Within PBEsol ΔSCF on r2SCAN+rVV10 geometries, a surface Ge atom (bonded to 3 Ge, and to Al of the adsorbate; 0.2 Å below the adsorbate-free surface's top heavy atom) beside intact adsorbed AlMe2(OiPr) on bare Ge(100), with buckled dimers (p(2×2)) (coverage 0.78 per nm²) (remark: its lab check passed, but had no case like this; a 3p hole stands in for the 3d one) is found to have a BE(Ge 3d5/2) relative to E_vac of the surface prior to adsorption (single-line experimental calibration) of 33.44 eV and an E_B(Ge 3d5/2) − E_B(substrate Ge 3d5/2) of -0.39 eV.